Calculations on Mo1 Ta1 W2 (Pmma, orthorhombic) with r2SCAN meta-GGA yield a G of 128 GPa and a Young's modulus E of 333 GPa.
With r2SCAN+rVV10, we obtain for Ba2NiH4 (Pnma) a G of 26 GPa and a Young's modulus E of 65 GPa.
Calculations on SrGaSbO (Pnma) with r2SCAN+rVV10 yield a G of 19 GPa and a Young's modulus E of 50 GPa.
With r2SCAN meta-GGA, we obtain for C2 Ti1 V2 Zn1 (P6_3/mmc, hexagonal) a G of 116 GPa and a Young's modulus E of 287 GPa.
Calculations on Hf4 N9 Rb1 Ta2 (Cmcm, orthorhombic) with r2SCAN meta-GGA yield a G of 38 GPa and a Young's modulus E of 99 GPa.
With r2SCAN meta-GGA, we obtain for La1 O16 Sc8 Sr3 (Pm, monoclinic) a G of 90 GPa and a Young's modulus E of 226 GPa.
With r2SCAN+rVV10, we obtain for CsGeSe2 (C2/m) a G of 7 GPa and a Young's modulus E of 18 GPa.
Calculations on Ge1 Se1 Ti2 (Pmma, orthorhombic) with r2SCAN+rVV10 yield a G of 66 GPa and a Young's modulus E of 164 GPa.
With r2SCAN meta-GGA, we obtain for Hf3 N1 Si3 Ta1 W1 (P-6c2, hexagonal) a G of 136 GPa and a Young's modulus E of 337 GPa.
With r2SCAN+rVV10, we obtain for F7 Ge2 Nb1 O1 (Pc, monoclinic) a G of 16 GPa and a Young's modulus E of 39 GPa.
With r2SCAN meta-GGA, we obtain for Bi12 Hf1 O24 Os1 Y2 (R-3, rhombohedral) a G of 28 GPa and a Young's modulus E of 72 GPa.
With r2SCAN+rVV10, we obtain for Pt2SbAs3 (P21) a G of 90 GPa and a Young's modulus E of 223 GPa.
Calculations on YAg3 (I4/mmm) with r2SCAN meta-GGA yield a G of 21 GPa and a Young's modulus E of 58 GPa.
Calculations on InSn2Sb (R3m) with r2SCAN+rVV10 yield a G of 24 GPa and a Young's modulus E of 61 GPa.
Calculations on Ga2 Ho5 Ir2 Tm3 (F-43m, cubic) with r2SCAN meta-GGA yield a G of 33 GPa and a Young's modulus E of 86 GPa.
With r2SCAN+D4, we obtain for Hf2 Te11 (C2/m, monoclinic) a G of 12 GPa and a Young's modulus E of 31 GPa.
With r2SCAN+rVV10, we obtain for Hf4AlN2 (Cmcm) a G of 108 GPa and a Young's modulus E of 273 GPa.
Calculations on CsSc9Ir8Pt4Al5Te2 (Pmmm) with r2SCAN meta-GGA yield a G of 49 GPa and a Young's modulus E of 123 GPa.
Calculations on Ba3Ca3Au2Si (P-62m) with r2SCAN meta-GGA yield a G of 8 GPa and a Young's modulus E of 21 GPa.
With r2SCAN meta-GGA, we obtain for Cu7 Na6 O14 (C2/m, monoclinic) a G of 26 GPa and a Young's modulus E of 67 GPa.
With r2SCAN meta-GGA, we obtain for Co3 Si1 Ta2 (P6_3/mmc, hexagonal) a G of 135 GPa and a Young's modulus E of 346 GPa.
With DFT (PBEsol), we obtain for Ru2 Sc2 Zn2 Zr1 (I4/mmm, tetragonal) a G of 48 GPa and a Young's modulus E of 126 GPa.
With r2SCAN meta-GGA, we obtain for Cu3 Rh8 (R-3m, rhombohedral) a G of 120 GPa and a Young's modulus E of 310 GPa.
With r2SCAN+rVV10, we obtain for LiZnGaSi3S3 (Pmc21) a G of 34 GPa and a Young's modulus E of 88 GPa.